Calculated properties

Crystal  Symmetry  System  Method  Result
(H3O)NO3  Pna2_1  -  HSE06 hybrid DFT  calculated minimum direct energy gap 5.91 eV
Hf4Zr6Rh9AuPb2Bi8  P-4  temperature: 900, bands: hse06, carriers: electrons, doping: 19  r2SCAN's bands fitted to HSE06's (with spin-orbit coupling)  input bandgap (HSE06+SOC) 1.10 eV
MgGa2HfN4  R-3m  -  r2SCAN meta-GGA  shear modulus G 108 GPa; Young's modulus E 271 GPa
trirutile Ta2VO6  -  -  HSEsol  formation energy per atom -2.95 eV per atom
WTc  P42/mmc  -  r2SCAN meta-GGA  magnetization M 0.00 μB/atom
Hf4Ni4Ga2SbAs  C2  -  r2SCAN with the gap of HSE06, with independent particles  film extinction coefficient at 365 nm 2.51; film refractive index at 365 nm 4.01
ZnMoN2  P6_3/mmc  temperature: 300  Boltzmann equation in PET-MAD, on a structure that the potential relaxed and DFT didn't  Tr(κL)/3 at 300 K (BTE, ML interatomic potential) 21.09 W/(m·K); lattice contribution to the thermal conductivity at 300 K, maximum over all directions (Boltzmann transport, machine-learnt potential) 27.34 W/(m·K); phonon thermal conductivity κph in the direction where it is lowest, from the Boltzmann equation with an ML potential at 300 K 8.59 W/(m·K); anisotropy factor κ_lat(max)/κ_lat(min) at T = 300 K from the BTE with MLIP force constants 3.18; average isotopically pure lattice thermal conductivity at 300 K (BTE, machine-learning potential) 24.53 W/(m·K); MLIP-predicted mean relative line width of the phonon modes at 300 K from the Peierls-Boltzmann equation 0.85 %
Ti5Pt3  P6_3/mcm  -  r2SCAN meta-GGA  atomic volume 16.3 Å^3/atom
CuSbSe  Pnma  -  r2SCAN+rVV10  formation energy per atom -0.15 eV per atom
CuAuSiTe3  Cc  temperature: 300, mass of: Au, mass: 107.9  Boltzmann equation in r2SCAN, with Au's mass set to 107.9  average lattice thermal conductivity at 300 K (BTE, r2SCAN) with the atomic mass of one element changed 0.84 W/(m·K); lattice thermal conductivity along the most conductive direction at 300 K (BTE, r2SCAN, atomic mass of one element changed) 0.88 W/(m·K); κ_lat along the lowest-conductivity axis (T = 300 K, BTE, r²SCAN, mass of one atomic species changed) 0.81 W/(m·K); κL,max/κL,min at 300 K (r²SCAN, BTE, mass of one element modified) 1.08; mean phonon thermal conductivity of the isotopically pure crystal at 300 K from the Boltzmann transport equation in r2SCAN, with the mass of one element altered 0.85 W/(m·K); mean relative phonon linewidth at 300 K (BTE, r2SCAN, one element's mass changed) 6.00 %
WC-type ZrTe  -  -  r2SCAN+rVV10  formation energy per atom -1.07 eV per atom
Ti2NbB6  R-3m  -  r2SCAN meta-GGA  shear modulus G 254 GPa; Young's modulus E 582 GPa